Computed values

- barrier-top structure of the gas-phase oxygen transfer IrCl3 + N2O → IrOCl3 + N2, reaction in the triplet state: ωB97X-D3(BJ) N-O distance (breaking bond) 1.57 Å, N-O Mayer bond order (breaking bond) 0.61, Ir-O distance (forming bond) 1.87 Å, Ir-O Mayer bond order (forming bond) 0.98